Calculated properties

At the optB88-vdW level, Sc replacing Sr (ScSr) in Al$_{3}$Sr$_{3}$Ge$_{2}$SbO$_{14}$ in P321 (1 out of 6) shows a calculated largest energy gap near the Fermi level of 2.292 eV and a calculated HOMO-LUMO energy gap ΔE$_{HL}$ of 0.206 eV.
At the r2SCAN level, a neutral H interstitial in Cd8S7Se in R3m (48-atom cell) shows a calculated largest energy gap near the Fermi level of 1.291 eV and a calculated HOMO-LUMO energy gap ΔE$_{HL}$ of 0.000 eV.
At the GW (G₀W₀@r²SCAN) level, Cu2HgSiS4 in Pmn21 shows a calculated largest energy gap near the Fermi level of 1.240 eV and a calculated HOMO-LUMO energy gap ΔE$_{HL}$ of 1.240 eV.
According to HSE12, P replacing Se (PSe) in Al$_{2}$MgSe$_{4}$ in P$\bar{4}$2m (1 out of 16) has a calculated largest energy gap near the Fermi level of 2.116 eV, a calculated HOMO-LUMO energy gap ΔE$_{HL}$ of 2.116 eV, a M$_{tot}$ per cell of 1 μB and a maximum site-projected spin moment of 0.473 μB.
At the LDA level, Br substituting for Se in Cs2Cd2OSe2 in C2/m (1 in 8) shows a calculated largest energy gap near the Fermi level of 1.241 eV and a calculated HOMO-LUMO energy gap ΔE$_{HL}$ of 0.000 eV.
According to HSE06, Na replacing Ca (NaCa) in CuYCaSTe$_{2}$ in Cmcm (1 out of 6) has a calculated largest energy gap near the Fermi level of 1.121 eV and a calculated HOMO-LUMO energy gap ΔE$_{HL}$ of 0.000 eV.
At the HSE06 level, a neutral vacancy on the K sublattice (VK) (site 1 of 2) in FeTa$_{2}$K$_{3}$O$_{9}$ in P$\bar{3}$m1 (30 atoms/cell) shows a calculated largest energy gap near the Fermi level of 0.954 eV, a calculated HOMO-LUMO energy gap ΔE$_{HL}$ of 0.000 eV, a M$_{tot}$ per cell of 7 μB and a maximum site-projected spin moment of 2.697 μB.
Experimentally, undoped Cu3AsS4 (enargite, Pmn21) has a band gap of 1.28 eV. According to GW (G₀W₀@r²SCAN), Ir replacing As (IrAs) in enargite Cu$_{3}$AsS$_{4}$ (1 out of 4) has a calculated largest energy gap near the Fermi level of 0.541 eV and a calculated HOMO-LUMO energy gap ΔE$_{HL}$ of 0.541 eV.
Measurements on Cu2K2GeS4 (monoclinic) find a band gap of 2.3 eV (single crystal). At the HSE06 level, Cu$_{2}$K$_{2}$GeS$_{4}$ in P2/c shows a calculated largest energy gap near the Fermi level of 2.652 eV and a calculated HOMO-LUMO energy gap ΔE$_{HL}$ of 2.652 eV.
According to optB88-vdW, Si replacing C (SiC) in eitelite MgNa$_{2}$C$_{2}$O$_{6}$ (1 out of 8) has a calculated largest energy gap near the Fermi level of 4.541 eV and a calculated HOMO-LUMO energy gap ΔE$_{HL}$ of 4.541 eV.
Measurements on undoped Mg2SiO4 (forsterite, Pnma) find a band gap of 8.7 eV (300 K, normal-incidence specular reflectance). At the PBE0 level, Co replacing Mg (CoMg) (6-fold site) in dimagnesium silicate (Mg$_{2}$SiO$_{4}$) in Cmc2$_{1}$ (8.33% Co doping) shows a calculated largest energy gap near the Fermi level of 5.494 eV, a calculated HOMO-LUMO energy gap ΔE$_{HL}$ of 5.494 eV, a M$_{tot}$ per cell of 3 μB and a maximum site-projected spin moment of 2.686 μB.
According to r2SCAN, La replacing Sr (LaSr) in MgSrH$_{4}$ in Cmc2$_{1}$ (1 out of 8) has a calculated largest energy gap near the Fermi level of 2.829 eV and a calculated HOMO-LUMO energy gap ΔE$_{HL}$ of 0.000 eV.